First-principles data

HSE06 ΔSCF on r²SCAN+rVV10 geometries predicts that a surface In atom (bonded to 4 O, and to O of the adsorbate; 1.4 Å below the adsorbate-free surface's top heavy atom) beside reacted CO2 (turned into CHO3 (with OH from the slab, on In and Zn)) on amorphous InGaZnO4 with 6.9 OH per nm² (coverage 0.86 per nm²) (remark: its lab check passed, but had no case like this; one small patch, and a learned potential made the glass; the surface is metastable, as it has a lower form; other products may be lower) has an In 3d5/2 chemical shift referenced to the substrate's own In 3d5/2 line of 0.89 eV.
optB88-vdW//r²SCAN+rVV10 gives the reaction Mo(CO)6 → Mo(CO)5* + CO at a full inhibitor layer of methanesulfonic acid (bound by MeSO3H + OH* → CH3SO3* + H2O; 3.4 per nm²), less one molecule per cell, on amorphous SiO2 with 4.1 OH per nm² (1.45 nm² cell) (remark: not checked against measurements; one patch of a glass that a learned potential made; the slab has a lower form) a TS energy relative to separated reactants of 0.31 eV, an Ea from the adsorbed state of 1.43 eV, an inhibitor-induced shift in transition-state energy (inhibited minus uninhibited surface, each at its best site) of 0.17 eV, a reaction energy from the separated reactants to the adsorbed products of 0.25 eV and an overall energy change of reaction from isolated reactants to isolated products of 0.58 eV.
DD-r²SCAN predicts that Hf-site Pd in monoclinic HfO2 (total magnetic moment 1 μB for q = +1 and 0 μB for q = 0) (remark: such values missed their lab check) has a reorganization energy in charge state +1, from the optimized geometry of charge state 0 of 1.05 eV, a SHR in charge state +1, from the geometry of charge state 0 of 34, an effective phonon frequency ħΩ for charge state +1 in the +1/0 configuration coordinate diagram of 25 meV, a reorganization energy in charge state 0, from the optimized geometry of charge state +1 of 1.08 eV, a SHR in charge state 0, from the geometry of charge state +1 of 33 and an effective phonon frequency ħΩ for charge state 0 in the +1/0 configuration coordinate diagram of 27 meV.
r²SCAN+rVV10 + SOC predicts that Ge on Sn's site in free-standing monolayer SnO (remark: an unsure charge correction; such values missed their lab check) has a (-1/-2) double acceptor level above the valence band of 3.72 eV, a (-1/-2) double acceptor level below the conduction band of -0.31 eV, a vacuum-referenced (-1/-2) charge transition level of -2.14 eV, a (+2/0) transition level above the valence band of 0.14 eV, a (+2/0) transition level below the conduction band of 3.27 eV and a vacuum-referenced (+2/0) charge transition level of -5.72 eV.
r²SCAN ΔSCF on r²SCAN+rVV10 geometries gives a surface Ru atom (bonded to O and 9 Ru, and to S of the adsorbate; 1.1 Å below the adsorbate-free surface's top heavy atom; one of 2 alike) beside reacted SOCl2 (split into OS (on Ru) and 2 × Cl (on Ru)) on Ru(0001)-(2×2) with 0.25 ML of O in hcp sites (0.99 nm⁻² coverage) (remark: other products may be lower) a Ru 3d5/2 core-level binding energy relative to EF (calibrated against one experimental peak) of 280.09 eV, a Ru 3d5/2 chemical shift referenced to the substrate's own Ru 3d5/2 line of 0.10 eV, an initial-state contribution to the Ru 3d5/2 core-level shift relative to the substrate peak of 0.08 eV and a relaxation contribution to the Ru 3d5/2 chemical shift with respect to the substrate peak of 0.02 eV.
LC-ωPBE-D3(BJ)/SMD//B3LYP-D4 gives the aqueous reaction CH3C(O)OOH + H16OSi10 (SMILES O[Si]12[SiH2][SiH]3[SiH2][SiH]([SiH2][SiH]([SiH2]3)[SiH2]1)[SiH2]2) → CH3COOH + H16O2Si10 (SMILES O[Si]12O[SiH2][SiH]3[SiH2][SiH]([SiH2][SiH]([SiH2]3)[SiH2]1)[SiH2]2) (1 mol dm⁻³ in pure water, undissociated forms, no explicit solvent) (remark: checked against only a few measurements) a Gibbs free energy of reaction at 25 °C of -492.4 kJ/mol.
r²SCAN+rVV10 predicts that (cyclopentadienyl)tris(dimethylamido)hafnium adsorbed on a full inhibitor layer of pyrrole (bound by pyrrole → C4H4N* + ½ H2; 4.7 per nm²), less one molecule per cell, on bare W(110) (1.48 nm² cell) has a shortest N–H distance between the molecule and an inhibitor (N in the molecule, H in the inhibitor) of 2.28 Å, a vertical position of the precursor's Hf atom relative to the topmost non-hydrogen atom of the unperturbed layer, positive above of 1.3 Å and a net Bader charge of the adsorbed molecule of 0.00 e.